{"compound": "lead mercury indium iodide PbHgIn₂I₄", "space_group": "#12", "method": "r2SCAN+rVV10 shifted to the HSE06 gap", "calculated absorption onset relative to the band gap [eV]": 0.51, "direct absorption onset at α = 10 μm⁻¹ [eV]": 2.40, "direct contribution to the absorption coefficient at 589 nm [per μm]": 1.9, "photovoltaic efficiency limit of a 0.5 μm film from direct optical transitions [%]": 16.3}